First-principles data

| Compound | Symmetry | Case | Functional | Remark | Result |
|---|---|---|---|---|---|
| wurtzite InN | P63mc | As on N's site, neutral, 1e20 defects/cm³, averaged over directions | r2SCAN + T-matrix and Boltzmann transport | this method missed its lab check | lattice thermal conductivity (T = 300 K, boundary mean free path Λb = 20 nm) 9.67 W/m-K; lattice thermal conductivity (T = 300 K, boundary mean free path Λb = 100 nm) 20.8 W/m-K; lattice thermal conductivity (T = 300 K, boundary mean free path Λb = 1000 nm) 37.6 W/m-K |
| indium gallium zinc oxide | R3m, no. 160 | substitutional platinum on the gallium site (Pt_Ga), ordered structure, charge state -1, off-center Pt, free-carrier scattering neglected, defect concentration 1 × 10²⁰ cm⁻³, directionally averaged | HSE06 (partly with r2SCAN force constants) + T-matrix and Boltzmann transport | the same calculation in r2SCAN missed its lab check on dopants that give free carriers; the defect's scattering is probably a little low; the real, disordered material conducts heat much less well | lattice thermal conductivity at 300 K with defect scattering from force-constant changes only 20.5 W/m-K |
| 4H-silicon carbide | - | substitutional calcium on the carbon site (Ca_C), 4H structure, off-center Ca_C(h) with charge +2 at 1 × 10²⁰ cm⁻³, phonon scattering by carriers excluded, direction-averaged | r2SCAN + T-matrix and Boltzmann transport | this method missed its lab check on dopants that give free carriers; may not be converged in the phonon mesh; rough, as its electronic state depends on the k-points | κ_lat at 300 K with the defects modeled as pure mass disorder 298 W/m-K |
| gallium nitride | - | substitutional bismuth on the gallium site (Bi_Ga), q = +2, defect density 1×10²⁰ cm⁻³, without phonon-carrier scattering, orientational average | PBEsol (partly with r2SCAN force constants) + T-matrix and Boltzmann transport | the same calculation in r2SCAN missed its lab check on dopants that give free carriers; the defect's scattering is probably a little low; from a small supercell, whose images affect the defect strongly | lattice thermal conductivity (T = 300 K, boundary mean free path Λb = 20 nm) 15.2 W/m-K; lattice thermal conductivity (T = 300 K, boundary mean free path Λb = 100 nm) 31.0 W/m-K; lattice thermal conductivity (T = 300 K, boundary mean free path Λb = 1000 nm) 51.5 W/m-K |
| beta-silicon nitride | - | substitutional phosphorus on the silicon site (P_Si), q = -3, P relaxed into a vacancy–P_i-like complex, phonon–electron scattering omitted, n_def = 1 × 10^20 cm^-3, directional avg. | r2SCAN + T-matrix and Boltzmann transport | this method missed its lab check on dopants that give free carriers; the defect's scattering is probably a little low; may not be converged in the phonon mesh; this method makes the pure crystal's conductivity far too high | lattice thermal conductivity (T = 300 K, boundary mean free path Λb = 20 nm) 15.2 W/m-K; lattice thermal conductivity (T = 300 K, boundary mean free path Λb = 100 nm) 27.3 W/m-K; lattice thermal conductivity (T = 300 K, boundary mean free path Λb = 1000 nm) 50.2 W/m-K |
| beta-gallium(III) oxide | C2/m, no. 12 | substitutional barium on the gallium site (Ba_Ga), tetrahedral Ga position, defect charge -1, defect conc. 1E20/cm³, carrier–phonon scattering omitted, directional avg. | r2SCAN + T-matrix and Boltzmann transport | this method missed its lab check on dopants that give free carriers; the defect's scattering is probably a little low | lattice thermal conductivity (T = 300 K, boundary mean free path Λb = 20 nm) 4.57 W/m-K; lattice thermal conductivity (T = 300 K, boundary mean free path Λb = 100 nm) 6.35 W/m-K; lattice thermal conductivity (T = 300 K, boundary mean free path Λb = 1000 nm) 8.73 W/m-K |
| zinc telluride | - | hydrogen in an interstitial position (H_i), q = -1, defect density 1×10²⁰ cm⁻³, without phonon-carrier scattering | r2SCAN + T-matrix and Boltzmann transport | this method missed its lab check on dopants that give free carriers; the defect's scattering is probably a little low; rough, as an atom is too loosely held to be harmonic | lattice thermal conductivity (T = 300 K, boundary mean free path Λb = 20 nm) 2.25 W/m-K; lattice thermal conductivity (T = 300 K, boundary mean free path Λb = 100 nm) 3.81 W/m-K; lattice thermal conductivity (T = 300 K, boundary mean free path Λb = 1000 nm) 5.58 W/m-K |
| alpha-aluminum oxide | R-3c, no. 167 | substitutional arsenic on the oxygen site (As_O), charge state q = 0, spin S = 1/2, defect density 1×10²⁰ cm⁻³ | HSE06 (partly with r2SCAN force constants) + T-matrix and Boltzmann transport | the same calculation in r2SCAN missed its lab check; leaves out scattering by the defect's spin or reorientation | in-plane (⊥ c) lattice thermal conductivity at 300 K 24.7 W/m-K; phonon thermal conductivity parallel to the c-axis at T = 300 K 25.0 W/m-K |
| zinc-blende boron phosphide | - | substitutional chromium on the boron site (Cr_B), q = -1, defect density 1×10²⁰ cm⁻³, without phonon-carrier scattering | HSE06 (partly with r2SCAN force constants) + T-matrix and Boltzmann transport | the same calculation in r2SCAN missed its lab check on dopants that give free carriers; from a small supercell, whose images affect the defect strongly | κ_lat at 300 K with the defects modeled as pure mass disorder 233 W/m-K; lattice thermal conductivity at 300 K with defect scattering from force-constant changes only 242 W/m-K |
| MgO | Fm-3m | Bi on Mg's site, charge +3, no free-carrier scattering, 1e20 defects/cm³ | PBEsol (partly with r2SCAN force constants) + T-matrix and Boltzmann transport | the same calculation in r2SCAN missed its lab check on dopants that give free carriers | κ_lat at 300 K with the defects modeled as pure mass disorder 41.6 W/m-K |
| zinc selenide | - | substitutional aluminum on the zinc site (Al_Zn), q = +1, defect density 1×10²⁰ cm⁻³, without phonon-carrier scattering | HSE06 (partly with r2SCAN force constants) + T-matrix and Boltzmann transport | the same calculation in r2SCAN missed its lab check on dopants that give free carriers; the defect's scattering is probably a little low | lattice thermal conductivity (T = 300 K, boundary mean free path Λb = 20 nm) 3.71 W/m-K; lattice thermal conductivity (T = 300 K, boundary mean free path Λb = 100 nm) 7.19 W/m-K; lattice thermal conductivity (T = 300 K, boundary mean free path Λb = 1000 nm) 11.9 W/m-K |
| cubic diamond (carbon) | - | substitutional barium atom (Ba_C), charge state +2, 2 unpaired electrons, free-carrier scattering neglected, defect concentration 1 × 10²⁰ cm⁻³ | r2SCAN + T-matrix and Boltzmann transport | this method missed its lab check on dopants that give free carriers; leaves out scattering by the defect's spin or reorientation | κ_lat at 300 K with the defects modeled as pure mass disorder 513 W/m-K; lattice thermal conductivity at 300 K with defect scattering from force-constant changes only 521 W/m-K |
| indium arsenide | - | substitutional tin on the arsenic site (Sn_As), charge state +1, 2 unpaired electrons, free-carrier scattering neglected, defect concentration 1 × 10²⁰ cm⁻³ | r2SCAN + T-matrix and Boltzmann transport | this method missed its lab check on dopants that give free carriers; leaves out scattering by the defect's spin or reorientation; rough, as its electronic state depends on the k-points; the host's gap nearly or wholly closes in this functional; sensitive to a small gap between the defect's levels | κ_lat at 300 K with the defects modeled as pure mass disorder 22.0 W/m-K |
| cassiterite (tin dioxide) | - | substitutional beryllium on the tin site (Be_Sn), 1E20 defects/cm3 of charge -2, Be relaxes away from the ideal site, no phonon scattering by carriers, direction-averaged | PBEsol (partly with r2SCAN force constants) + T-matrix and Boltzmann transport | the same calculation in r2SCAN missed its lab check on dopants that give free carriers; the defect's scattering is probably a little low | lattice thermal conductivity at 300 K with defect scattering from force-constant changes only 21.1 W/m-K |
| aluminum antimonide | - | substitutional hafnium on the aluminum site (Hf_Al), +1 charge state, excluding phonon scattering by free carriers | r2SCAN + T-matrix and Boltzmann transport | this method missed its lab check on dopants that give free carriers; the defect's scattering is probably a little low | lattice heat conductivity for 1 × 10¹⁷ defects per cubic centimetre at 300 K 62.5 W/m-K; lattice thermal conductivity (LTC) with 1 × 10^18 defects/cm^3 at T = 300 K 59.7 W/m-K; κL at 300 K with 1 × 10¹⁹ defects/cm³ 45.3 W/m-K; lattice thermal conductivity κL (300 K, 1e20 defects/cm³) 20.0 W/m-K; κL at 300 K with 1 × 10²¹ defects/cm³ 6.32 W/m-K |
| germanium | - | substitutional cobalt atom (Co_Ge), charge state q = 0, spin S = 1/2, defect density 1×10²⁰ cm⁻³ | r2SCAN + T-matrix and Boltzmann transport | this method missed its lab check; leaves out scattering by the defect's spin or reorientation | lattice thermal conductivity (T = 300 K, boundary mean free path Λb = 20 nm) 6.59 W/m-K; lattice thermal conductivity (T = 300 K, boundary mean free path Λb = 100 nm) 12.4 W/m-K; lattice thermal conductivity (T = 300 K, boundary mean free path Λb = 1000 nm) 20.1 W/m-K |
| gallium phosphide | - | substitutional chromium on the gallium site (Cr_Ga), charge state -1, 4 unpaired electrons, free-carrier scattering neglected, defect concentration 1 × 10²⁰ cm⁻³ | PBEsol (partly with r2SCAN force constants) + T-matrix and Boltzmann transport | the same calculation in r2SCAN missed its lab check on dopants that give free carriers; the defect's scattering is probably a little low; leaves out scattering by the defect's spin or reorientation; rough, as its electronic state depends on the k-points; sensitive to a small gap between the defect's levels | lattice thermal conductivity (T = 300 K, boundary mean free path Λb = 20 nm) 5.98 W/m-K; lattice thermal conductivity (T = 300 K, boundary mean free path Λb = 100 nm) 11.2 W/m-K; lattice thermal conductivity (T = 300 K, boundary mean free path Λb = 1000 nm) 15.9 W/m-K |
| B3 aluminum phosphide | - | substitutional lanthanum on the aluminum site (La_Al), electrically neutral | r2SCAN + T-matrix and Boltzmann transport | this method missed its lab check | lattice heat conductivity for 1 × 10¹⁷ defects per cubic centimetre at 300 K 105 W/m-K; lattice thermal conductivity (LTC) with 1 × 10^18 defects/cm^3 at T = 300 K 101 W/m-K; κL at 300 K with 1 × 10¹⁹ defects/cm³ 81.8 W/m-K; lattice thermal conductivity κL (300 K, 1e20 defects/cm³) 37.7 W/m-K; κL at 300 K with 1 × 10²¹ defects/cm³ 9.83 W/m-K |
| zinc-blende Ge0.5Si0.5 | - | substitutional magnesium on the silicon site (Mg_Si), ordered host lattice, charge-neutral defect with 2 unpaired electron spins, N_defect = 1 x 10^20 cm^-3 | HSE06 (partly with r2SCAN force constants) + T-matrix and Boltzmann transport | the same calculation in r2SCAN missed its lab check; leaves out scattering by the defect's spin or reorientation; the change in the bonds probably reaches beyond the atoms calculated; rough, as its electronic state depends on the k-points; the real, disordered material conducts heat much less well | κ_lat at 300 K with the defects modeled as pure mass disorder 132 W/m-K; lattice thermal conductivity at 300 K with defect scattering from force-constant changes only 42.3 W/m-K |
| monoclinic hafnia | P2_1/c, no. 14 | substitutional gold on the hafnium site (Au_Hf), orientationally averaged, -3 charge state, Au displaced on relaxation into an interstitial–vacancy-like pair, without phonon–carrier scattering | r2SCAN + T-matrix and Boltzmann transport | this method missed its lab check on dopants that give free carriers; the defect's scattering is probably a little low; the host's anharmonic force constants fit less well than usual | lattice heat conductivity for 1 × 10¹⁷ defects per cubic centimetre at 300 K 13.0 W/m-K; lattice thermal conductivity (LTC) with 1 × 10^18 defects/cm^3 at T = 300 K 12.9 W/m-K; κL at 300 K with 1 × 10¹⁹ defects/cm³ 11.9 W/m-K; lattice thermal conductivity κL (300 K, 1e20 defects/cm³) 8.12 W/m-K; κL at 300 K with 1 × 10²¹ defects/cm³ 3.64 W/m-K |
| zinc oxide | - | substitutional barium on the zinc site (Ba_Zn), defect charge q = 0, n_def = 1 × 10^20 cm^-3, orientation-averaged | PBEsol (partly with r2SCAN force constants) + T-matrix and Boltzmann transport | the same calculation in r2SCAN missed its lab check; may not be converged in the phonon mesh | κ_lat at 300 K with the defects modeled as pure mass disorder 35.9 W/m-K; lattice thermal conductivity at 300 K with defect scattering from force-constant changes only 27.9 W/m-K |
| gallium antimonide | - | substitutional nitrogen on the antimony site (N_Sb), N_defect = 1E+20 cm-3, zero defect charge | r2SCAN + T-matrix and Boltzmann transport | this method missed its lab check | lattice thermal conductivity (T = 300 K, boundary mean free path Λb = 20 nm) 3.34 W/m-K; lattice thermal conductivity (T = 300 K, boundary mean free path Λb = 100 nm) 6.86 W/m-K; lattice thermal conductivity (T = 300 K, boundary mean free path Λb = 1000 nm) 14.2 W/m-K |
| aluminum arsenide | - | substitutional chromium on the aluminum site (Cr_Al), charge state -1, 4 unpaired electrons, free-carrier scattering neglected, defect concentration 1 × 10²⁰ cm⁻³ | r2SCAN + T-matrix and Boltzmann transport | this method missed its lab check on dopants that give free carriers; the defect's scattering is probably a little low; leaves out scattering by the defect's spin or reorientation | lattice thermal conductivity (T = 300 K, boundary mean free path Λb = 20 nm) 6.31 W/m-K; lattice thermal conductivity (T = 300 K, boundary mean free path Λb = 100 nm) 11.5 W/m-K; lattice thermal conductivity (T = 300 K, boundary mean free path Λb = 1000 nm) 16.3 W/m-K |
| silicon | - | substitutional bromine atom (Br_Si), defect charge +2, spin moment 1 μB, phonon-electron scattering not included | r2SCAN + T-matrix and Boltzmann transport | this method missed its lab check on dopants that give free carriers; leaves out scattering by the defect's spin or reorientation; rough, as it's largely extrapolated to long waves; rough, as an atom is too loosely held to be harmonic | κL at 300 K with 1 × 10²¹ defects/cm³ 17.0 W/m-K |